Computed values

crystal, symmetry, case, theory, remark, result
Ga-Zn-O in the amorphous phase (Ga:Zn at. ratio 2:1), -, "O atom (bonded to 3 Ga at 1.86 to 1.91 Å), non-defective cell, melt-quench realization 3", LAK on r²SCAN geometries, such values missed their lab check; a learned potential made the glass, quadrupole coupling C_Q of ¹⁷O 4.97 MHz
bare Al(111), -, "surface Al atom (bonded to 7 Al, and to C of the adsorbate; 0.4 Å above the adsorbate-free surface's top heavy atom; one of 2 alike) beside intact adsorbed C2H4, coverage 0.91 per nm²", r²SCAN ΔSCF on r²SCAN+rVV10 geometries, "its lab check passed, but had no case like this", "core-level Al 2p3/2 binding energy (from the Fermi level, calibrated to one measured line) 72.46 eV; core-level Al 2p3/2 binding-energy shift (relative to the substrate's own line) -0.19 eV; initial-state part of the Al 2p3/2 shift (relative to the substrate's own line) -0.28 eV; final-state (screening) part of the Al 2p3/2 shift (relative to the substrate's own line) 0.09 eV"
clean anatase TiO2(101), -, "O atom (bonded to C) of intact adsorbed CoCp(CO)2, 0.86 nm⁻² coverage", HSE06 ΔSCF on r²SCAN+rVV10 geometries, "its lab check passed, but had no case like this", "core-level O 1s binding energy (from the vacuum level of the adsorbate-free surface, calibrated to one measured line) 538.98 eV; core-level O 1s binding-energy shift (relative to the substrate's own line) 3.34 eV"
rearranged form of bare β-Si3N4(0001), -, "one impact of a neutral 50 eV Ar atom, incident along the normal, on a line that passes 1.78 Å from N 0.8 Å below the top and 0.46 Å from Si 1.9 Å below the top, slab at 0 K, at the moment of the greatest force on the projectile", r²SCAN molecular dynamics, "one trajectory, not a mean", "force on the projectile 72.9 eV/Å; distance from the projectile to the nearest Si atom 1.40 Å; depth of the projectile (below the host's highest atom, negative above it) 0.71 Å; kinetic energy of the projectile 19.37 eV"
CH3Cl on the (001) face of Al/Cu-terminated η2-CuAl in the b < c < a setting, -, -, r²SCAN+rVV10//rev-vdW-DF2, the same calculation in rev-vdW-DF2 missed its lab check on binding energies, harmonic free energy of adsorption at 10 Pa (200 °C) 0.58 eV; harmonic free energy of adsorption at 10 Pa (300 °C) 0.78 eV; harmonic free energy of adsorption at 10 Pa (400 °C) 0.99 eV
ZnO, -, "substitutional Pd impurity at the Zn site (PdZn), lowest formation energy configuration for each q", DD-r²SCAN, not checked against measurements, "lowest principal value of the elastic dipole (positive if it expands the crystal) (charge -1, Fermi level at the valence band top) 4.2 eV; middle principal value of the elastic dipole (positive if it expands the crystal) (charge -1, Fermi level at the valence band top) 5.0 eV; highest principal value of the elastic dipole (positive if it expands the crystal) (charge -1, Fermi level at the valence band top) 8.4 eV"
amorphous In-Ga oxide (In:Ga = 1:2), -, "Ga atom (bonded to 4 O at 1.84 to 1.90 Å), defect-free, quenched sample 7", r²SCAN with semicore states, such values missed their lab check; a learned potential made the glass, quadrupole coupling C_Q of ⁷¹Ga -17.0 MHz
aqueous [Ti(C3H2O4)2(OH)2]²⁻, -, "octahedral, singlet, ligand bound by 4 carboxyl O; ligand, in any protonation state: malonate", B3LYP-D4/C-PCM with no outer waters, -, shortest bond length from Ti to the ligand's carboxyl O 1.995 Å; longest bond length from Ti to the ligand's carboxyl O 2.056 Å; bond length from Ti to hydroxide 1.843 Å
clean Ir(111), -, "band of the antisymmetric C-H stretch of CH3 bonded to C (4 modes per cell) at the reacting site before the step ZnEt* → Zn* + Et* (earlier: ZnEt2 dissociates at its bond to Et), A_cell = 1.0 nm²", r²SCAN+rVV10, not checked against measurements; noisy force constants, "infrared intensity (per cell, field normal to the surface) 29 km/mol"
"SiH3CH3/iPr-dad-covered CoSi2(111) (Si-terminated, 0.7 iPr-dad/nm²)", -, "1.49 nm² cell, iPr-dad: 1,4-diisopropyl-1,4-diazabutadiene", r²SCAN+rVV10//rev-vdW-DF2, the same calculation in rev-vdW-DF2 missed its lab check on clean surfaces; the clean surface's cell may differ in width, change in adsorption energy from the clean surface (positive if weaker) -0.09 eV
α-quartz SiO2, P3_221, "pair made of a substitutional Sn impurity at the Si site and a substitutional Zr impurity at the Si site (SnSi–ZrSi), charge +1, spin 1/2, about C1 symmetry, nucleus: Sn with 4 O at 1.90 to 2.01 Å, part of the defect, 2.01 Å from the atom with the most spin", HSE, -, net spin on the atom (in its Voronoi cell) -0.008 electrons; net s spin on the atom (in its PAW sphere) -0.009 electrons; net p spin on the atom (in its PAW sphere) -0.014 electrons; net d spin on the atom (in its PAW sphere) 0.008 electrons; net f spin on the atom (in its PAW sphere) 0.004 electrons
AlN, -, "pair made of a substitutional Ga impurity at the Al site and a N vacancy (GaAl–VN), charge -2, spin 1/2, about Cs symmetry, nucleus: Ga with 3 N at 2.03 to 2.06 Å, part of the defect, 2.75 Å from the atom with the most spin", DD-PBE0 on HSE06 geometries, -, quadrupole coupling eQVzz/h of ⁶⁹Ga -33.6 MHz; net spin on the atom (in its Voronoi cell) 0.053 electrons
"Ru(0001), with a quarter layer of O in hcp hollows (2×2)", -, "Cl atom (bonded to P; one of 3 alike) of intact adsorbed PCl3, coverage 0.99 per nm²", r²SCAN ΔSCF on r²SCAN+rVV10 geometries, "not checked against measurements; at best metastable, as a reacted form is lower", "core-level Cl 2p3/2 binding-energy shift (relative to Cl bonded to P in gaseous PCl3, after adding the adsorbate-free surface's work function) -2.12 eV; initial-state part of the Cl 2p3/2 shift (relative to Cl bonded to P in gaseous PCl3, after adding the adsorbate-free surface's work function) 0.29 eV; final-state (screening) part of the Cl 2p3/2 shift (relative to Cl bonded to P in gaseous PCl3, after adding the adsorbate-free surface's work function) -2.41 eV"
alpha-quartz GeO2, -, "substitutional Y impurity at the Ge site (YGe), charge +1, spin 1, about C1 symmetry, nucleus: Ge with 4 O at 1.72 to 1.81 Å, 4.04 Å from the atom with the most spin", DD-PBE0 on HSE06 geometries, "a lower, rearranged state exists; the ground state is unsure; the isotropic part lacks core polarization", isotropic ⁷³Ge hyperfine coupling a 9.45 MHz; axial ⁷³Ge hyperfine coupling b (A∥ = a + 2b) 0.26 MHz
Ga7AlAs8, F-43m, "substitutional Au impurity at the Al site (AuAl), alloy with an ordered atomic arrangement", r²SCAN, -, Bader charge of the Au atom (defect charge -1) -0.28 e; Bader charge of the Au atom (defect charge -2) -0.33 e
the reaction Rh(CH2CHCHCH2)(Cp)* → Rh(CH2CHCHCH2)* + (Cp)* on Rh(211) precovered with 11.2 H per nm², -, 1.78 nm² cell, r²SCAN+rVV10//rev-vdW-DF2, the same calculation in rev-vdW-DF2 missed its lab check on clean surfaces' barriers; the slab's lower magnetic state isn't used, activation barrier from the adsorbed reactant 0.28 eV; energy of the transition state relative to the gas-phase reactant -3.18 eV
rock-salt PbSe, Fm-3m, Ta interstitial (Ta_i), HSE, a lower state may be missing; an unsure finite-size correction; this method missed its lab check on levels, emission width at 300 K (hole capture at charge +4) 0.19 eV
β-Ga2O3, -, "pair made of a substitutional Ge impurity at the Ga site and interstitial O (Ge_Ga–O_i), charge +1, at a 6-fold site of Ga and a 3-fold site of O, C1 symmetry, local vibrational mode: the only one, mainly a stretch of O-O", r²SCAN, "its lab check passed, but had no case like this", isotope shift of the harmonic wavenumber (¹⁸O in place of ¹⁶O at the defect's O) -31.6 cm-1; isotope shift of the harmonic wavenumber (¹⁸O in place of ¹⁶O at an O 1.43 Å from the defect's O) -26.2 cm-1
Ga-Zn-O in the amorphous phase (Ga:Zn at. ratio 1:1), -, "Zn atom (bonded to 4 O; 3.20 Å from the defect) at interstitial H (charge +1; as a hydroxyl; nearest metals Ga at 2.4 Å, Zn at 2.6 Å, Zn at 2.6 Å, Ga at 2.6 Å and Zn at 2.7 Å)", HSE06 on r²SCAN geometries, such values missed their lab check; a learned potential made the glass, quadrupole coupling C_Q of ⁶⁷Zn 22.3 MHz
Be/Sn co-substituted wurtzite GaN with cation-site fractions of 4.17% Be and 4.17% Sn, -, "stress-free, one Ga44Be2Sn2N48 SQS, homogeneous ferroelectric reversal along the path through the layered-hexagonal nonpolar reference", GGA-PBEsol, the same calculation in r2SCAN+rVV10 missed its lab check; real films switch at far lower fields, intrinsic coercive field from the path's steepest slope (forward) 35.2 MV/cm; intrinsic coercive field from the path's steepest slope (backward) 35.3 MV/cm
Sn_2 cluster on a 1T-PtSe2 monolayer, -, "lowest-energy isomer identified, without surface reaction", GGA-PBEsol, the same calculation in r2SCAN+rVV10 missed its lab check, binding energy per atom against isolated adatoms (positive if bound) 0.39 eV; energy to detach one atom as an isolated adatom 0.78 eV
amorphous InGaZnO4 with a surface OH density of 6.9 nm⁻², -, "reaction O-H* + ZrCl4 → O-ZrCl3* + HCl (first ligand exchange), lateral cell size 1.16 nm²", RPBE//r²SCAN+rVV10, not checked against measurements; includes a rearrangement of the surface; one patch of a glass that a learned potential made; other bonds change too, adsorption energy before reaction (negative if bound) -0.96 eV
hydrogenated amorphous silicon (a-Si:H) containing 10% hydrogen (H12Si108 supercell), -, "reaction Si-Si + HCl → Si-Cl + H-Si of one molecule with one Si-Si bond, Si bonded to 4 Si is attacked and Si bonded to 4 Si leaves, its back bonds at 62°, 111° and 138° to the one 2.29 Å bond chosen for a low TS", rev-vdW-DF2 on r²SCAN+rVV10 geometries, "barely checked against measurements; a learned potential made the glass; some cells of the glass have a lower form; probably about 0.2 eV too low, to judge by coupled cluster on molecules; the attacked bond doesn't fully break", transition-state energy (relative to the free gas and the empty glass) -0.09 eV
Ga-Zn-O in the amorphous phase (Ga:Zn at. ratio 1:2), -, "Zn atom (bonded to 4 O; 3.43 Å from the defect) at an O vacancy holding one H (charge +1; as H on metal; the missing O was bonded to 1 Ga and 3 Zn; nearest metals Ga at 1.8 Å, Zn at 2.0 Å, Zn at 2.3 Å, Zn at 3.1 Å and Ga at 3.4 Å)", HSE06 on r²SCAN geometries, such values missed their lab check; a learned potential made the glass; includes a lasting rearrangement of the glass, quadrupole coupling C_Q of ⁶⁷Zn 21.2 MHz